First-principles data

crystal  symmetry  method  formation energy [eV/atom]
Cs2PbZn2O4  C2/m, #12  MACE-MPA-0+D3(BJ) (machine-learned potential)  -1.4
SnGeSe4  P-42c, #112  PET-MAD-S 1.6 (machine-learned potential)  -0.3
CuGaSTe  I212121  vdW-DF3-opt2  -0.4
Mn4Fe2SiGe5  Immm, #71  SevenNet-0 (machine-learned potential)  -0.2